Q: What does r²SCAN give for Sn at the (11-23)[1-100] symmetric tilt grain boundary in hcp Ru (substituting for Ru 1.7 Å from the boundary plane, one solute atom per 0.83 nm²) (remark: this method missed its lab check)?
A: The solute segregation energy, referenced to a substitutional site in bulk Ru (negative values favour segregation) is -0.67 eV.